A surface O atom (bonded to Si, and to Sn of the adsorbate; 0.4 Å below the adsorbate-free surface's top heavy atom) beside the adsorbed product of the step O-Sn(NMe2)3* → O-SnH(NMe2)2* + MeN=CH2 (earlier: Sn(NMe2)4 binds at O-H and loses NMe2 as HNMe2) on α-cristobalite SiO2(101) with 4.9 single silanols per nm² (coverage 0.61 per nm²) was studied in HSE06 ΔSCF on r²SCAN+rVV10 geometries (remark: its lab check passed, but had no case like this; the product may have lower forms), where its binding energy E$_{b}$ of the oxygen 1s level with respect to the vacuum level of the surface without adsorbates (calibrated to one measured line) equals 537.08 eV and its E$_{B}$(O 1s) − E$_{B}$(substrate O 1s) equals -0.87 eV.

An O atom (bonded to 1 In, 1 Ga and 1 Zn at 1.77 to 2.14 Å) in amorphous InGaZnO4 of low density (4.75 g/cm³) (defect-free, quenched sample 3) was studied in LAK on r²SCAN geometries (remark: such values missed their lab check; a learned potential made the glass), where its C_Q (e²qQ/h) of ¹⁷O equals 3.70 MHz.